Simulation summary

formula & symmetry & theory & atomic volume [A^3/atom] \\
\hline
CaP4 & P2_1/c, monoclinic & DFT-r2SCAN & 23.2 \\
BaCo(SO4)2 & P4/ncc & r²SCAN+U & 13.6 \\